Simulation summary

compound; method; remark; result
amorphous As37Sb22Te41; r2SCAN+rVV10; a learned potential made the glass; "density (d) 5.558 g/cm^3; Young's modulus (Y) 21.945 GPa; average coordination number 2.697; mean bond distance 2.714 Å; E_form 0.067 eV per atom"
non-crystalline Si0.56Al0.26Zr0.18OxNy (N/(N+O) = 0.48); r2SCAN+rVV10; a learned potential made the glass; "density (d) 3.435 g/cm^3; Young's modulus (Y) 160.765 GPa; average cation coordination 4.458; mean bond distance 1.854 Å; E_form -2.161 eV per atom"
a-B25Fe64Si11; DFT (r2SCAN); a learned potential made the glass; "density (d) 6.807 g/cm^3; average coordination number 11.785; mean bond distance 2.423 Å; E_form -0.050 eV per atom"
non-crystalline Si0.82Y0.18O1.91; r2SCAN+rVV10; a learned potential made the glass; mass per unit volume 2.80 g/cm^3
non-crystalline Al2O3-SrO-HfO2-La2O3 (27.7 mol% SrO, 26.3 mol% HfO2 and 11.7 mol% La2O3, balance Al2O3); r2SCAN+rVV10; a learned potential made the glass; "density (d) 5.181 g/cm^3; Young's modulus (Y) 103.064 GPa; average cation coordination 5.523; mean bond distance 2.184 Å; E_form -3.438 eV per atom"
non-crystalline Si0.53Al0.25Zr0.22OxNy (N/(N+O) = 0.47); r2SCAN+rVV10; a learned potential made the glass; "density (d) 3.521 g/cm^3; Young's modulus (Y) 140.960 GPa; average cation coordination 4.445; mean bond distance 1.855 Å; E_form -2.198 eV per atom"
non-crystalline As21Sb46Se33; r2SCAN+rVV10; a learned potential made the glass; mass per unit volume 5.52 g/cm^3
non-crystalline Ge26S13Se61; r2SCAN+rVV10; a learned potential made the glass; mass per unit volume 3.89 g/cm^3
non-crystalline Ge31Sb16Se53; r2SCAN+rVV10; a learned potential made the glass; "density (d) 4.925 g/cm^3; Young's modulus (Y) 23.731 GPa; average coordination number 2.817; mean bond distance 2.536 Å; E_form -0.141 eV per atom"
amorphous Ge46As17Te24Se13; r2SCAN+rVV10; a learned potential made the glass; mass per unit volume 5.22 g/cm^3
amorphous Si76Sc19Ti5 oxide; a learned potential; -; "mass per unit volume 2.403 g/cm^3; number density (ρ_N) 67.000 atoms/nm³; mean coordination of the cations 4.260"
non-crystalline Si0.65Al0.18B0.17OxNy (N/(N+O) = 0.64); r2SCAN+rVV10; a learned potential made the glass; "density (d) 2.865 g/cm^3; Young's modulus (Y) 193.471 GPa; average cation coordination 3.892; mean bond distance 1.704 Å; E_form -1.682 eV per atom"
non-crystalline In2O3/SiO2-doped ZnO (17 mol% In2O3 and 5.8 mol% SiO2); r2SCAN+rVV10; a learned potential made the glass; "density (d) 5.860 g/cm^3; Young's modulus (Y) 94.769 GPa; average cation coordination 4.538; mean bond distance 2.030 Å; E_form -1.699 eV per atom"
non-crystalline Hf0.68Zr0.17Al0.1Si0.05OxNy (N/(N+O) = 0.2); r2SCAN+rVV10; a learned potential made the glass; mass per unit volume 8.12 g/cm^3
non-crystalline Ge6Sb37Te57; r2SCAN+rVV10; a learned potential made the glass; "density (d) 5.795 g/cm^3; Young's modulus (Y) 20.942 GPa; average coordination number 2.723; mean bond distance 2.878 Å; E_form 0.020 eV per atom"
a-Ir8Ta38W54; DFT (r2SCAN); a learned potential made the glass; "density (d) 17.798 g/cm^3; average coordination number 12.813; mean bond distance 2.925 Å; E_form 0.164 eV per atom"
non-crystalline Sn0.77W0.14Ge0.09O2.14; r2SCAN+rVV10; a learned potential made the glass; "density (d) 6.363 g/cm^3; Young's modulus (Y) 103.000 GPa; average cation coordination 5.674; mean bond distance 2.019 Å; E_form -1.797 eV per atom"
non-crystalline Ta2O5-BaO-Bi2O3 (30.5 mol% BaO and 11 mol% Bi2O3, balance Ta2O5); r2SCAN+rVV10; a learned potential made the glass; "density (d) 7.489 g/cm^3; Young's modulus (Y) 66.989 GPa; average cation coordination 6.277; mean bond distance 2.231 Å; E_form -2.956 eV per atom"
non-crystalline Ge41S24Sb7Se28; r2SCAN+rVV10; a learned potential made the glass; mass per unit volume 4.28 g/cm^3
non-crystalline S22Sb40Se38; r2SCAN+rVV10; a learned potential made the glass; mass per unit volume 4.76 g/cm^3
non-crystalline As49Se11Te40; r2SCAN+rVV10; a learned potential made the glass; mass per unit volume 5.19 g/cm^3
non-crystalline Ta2O5-HfO2-Nb2O5 (37.4 mol% HfO2 and 8.1 mol% Nb2O5, balance Ta2O5); r2SCAN+rVV10; a learned potential made the glass; "density (d) 7.451 g/cm^3; Young's modulus (Y) 91.469 GPa; average cation coordination 5.722; mean bond distance 1.988 Å; E_form -3.133 eV per atom"
a-B26Fe62Ti12; DFT (r2SCAN); a learned potential made the glass; mass per unit volume 6.76 g/cm^3
non-crystalline Ge47Sb19Se34; r2SCAN+rVV10; a learned potential made the glass; mass per unit volume 5.14 g/cm^3
non-crystalline Al0.54Hf0.46OxNy (N/(N+O) = 0.31); r2SCAN+rVV10; a learned potential made the glass; mass per unit volume 6.67 g/cm^3
a-Cu64La23Mg13; DFT (r2SCAN); a learned potential made the glass; mass per unit volume 6.70 g/cm^3
non-crystalline HfO2-Lu2O3-ZrO2 (37.3 mol% ZrO2 and 20.5 mol% Lu2O3, balance HfO2); r2SCAN+rVV10; a learned potential made the glass; mass per unit volume 8.16 g/cm^3
amorphous Co65B25Fe5P5; DFT (r2SCAN); a learned potential made the glass; mass per unit volume 7.95 g/cm^3
non-crystalline In0.94Ga0.06O1.5; r2SCAN+rVV10; a learned potential made the glass; "density (d) 6.721 g/cm^3; Young's modulus (Y) 101.470 GPa; average cation coordination 5.462; mean bond distance 2.141 Å; E_form -1.776 eV per atom"
non-crystalline Si0.87Ca0.13O1.87; r2SCAN+rVV10; a learned potential made the glass; mass per unit volume 2.33 g/cm^3
amorphous Al68Hf27La5 oxide; r2SCAN+rVV10; a learned potential made the glass; mass per unit volume 5.49 g/cm^3
non-crystalline La0.54Al0.46O1.5; r2SCAN+rVV10; a learned potential made the glass; "density (d) 5.093 g/cm^3; Young's modulus (Y) 91.617 GPa; average cation coordination 5.608; mean bond distance 2.249 Å; E_form -3.516 eV per atom"